Calculated properties

With HSE, we obtain for an O vacancy with added F near the interface of amorphous Al2O3 on amorphous SiO2 (0.5 Å into the amorphous SiO2 from interface 1) (remark: one site in one model; a lower state of another sort isn't counted; includes a wider rearrangement of the stack; not checked against measurements) a binding energy (positive if bound) relative to interstitial F 4.7 Å into the amorphous SiO2, Fermi level at the VBM of amorphous Al2O3 of 5.03 eV.